Simulation summary

The carbon–vacancy complex (C_Si–Va_O) in alpha-quartz silicon dioxide (charge +2, atom: C with 3 O at 1.27 to 1.29 Å, part of the defect) was studied in HSE06 ΔSCF on r²SCAN geometries (remark: such values missed their lab check; an unsure alignment), where its core-level C 1s binding-energy shift (relative to C on Si's site at charge 0) equals 1.98 eV.